## reduced-density amorphous InGaZnO<sub>4</sub> (ρ = 5.53 g cm⁻³), H atom (of a hydroxyl; nearest O at 0.999 and 1.74 Å; its O has Ga at 1.94 Å (which has 5 O), In at 2.22 Å (6 O), In at 2.53 Å (6 O)) at interstitial H (charge -1; as a hydroxyl; nearest metals In at 2.5 Å, Ga at 2.6 Å, In at 2.8 Å, In at 2.8 Å and Zn at 2.9 Å)
LAK on r2SCAN geometries results
remark: such values missed their lab check, which had only other elements; a learned potential made the glass; it may ionize in a larger cell; metals trap two of the electrons, and in HSE06 such forms are almost never as stable as charge +1
²H quadrupole coupling constant C_Q: 0.199 MHz
quadrupole asymmetry parameter η: 0.05